DFT results

Within HSE06, the neutral Mo_{W} defect in TiTaWMo (space group No. 216) (32-site supercell, all Δμ = 0 relative to the elemental phases) (remark: doubtful: it includes the strain energy of another functional's geometry) is found to have an E_f of -0.28 eV.